Computed values

When monoclinic Ta9Ir in #12 (uniaxial strain ∥ [010]: +2%) is calculated with r2SCAN, the mean atomic volume is 17.7 Å3/atom.
When monoclinic BaLiBiTe3 in #11 is calculated with PBEsol, the mean atomic volume is 33.5 Å3/atom.